RPBE run on Rh self-diffusion along the Σ5 (001) twist grain boundary in fcc Rh (remark: the same calculation in r2SCAN missed its lab check) finished: energy barrier for rhodium-vacancy migration parallel to [310] = 0.34 eV, energy barrier for rhodium-vacancy migration parallel to [-130] = 0.35 eV